Computed values

r2SCAN meta-GGA predicts that the Σ9 (110)/(-7-78)[1-10] asymmetric tilt grain boundary in bcc W (remark: not checked against measurements) has a work of separation to the crystal's plain, relaxed faces of 4.44 J/m² and a work of cleaving the perfect crystal on the boundary's planes of 7.40 J/m².

r2SCAN meta-GGA predicts that the Σ31 (651)[-111] symmetric tilt grain boundary in diamond-cubic Si (remark: not checked against measurements; may depend on the cell's size) has a work of separation to the crystal's plain, relaxed faces of 2.82 J/m².

r2SCAN meta-GGA gives the Σ9 (110) twist grain boundary in fcc Al (remark: not checked against measurements) a work of separation to the crystal's plain, relaxed faces of 1.47 J/m² and a work of cleaving the perfect crystal on the boundary's planes of 2.20 J/m².

r2SCAN meta-GGA gives the Σ53 (950)[001] symmetric tilt grain boundary in bcc Ta (remark: not checked against measurements; may depend on the cell's size) a work of separation to the crystal's plain, relaxed faces of 3.92 J/m².

r2SCAN meta-GGA predicts that the [001] symmetric tilt GB Σ13(320) of fcc-Au (remark: not checked against measurements) has a work of separation to the crystal's plain, relaxed faces of 1.88 J/m² and a work of cleaving the perfect crystal on the boundary's planes of 2.26 J/m².

r2SCAN meta-GGA predicts that the (21-31) twin boundary in WC-type WC (remark: not checked against measurements) has a work of separation to the crystal's plain, relaxed faces of 4.94 J/m² and a work of cleaving the perfect crystal on the boundary's planes of 8.64 J/m².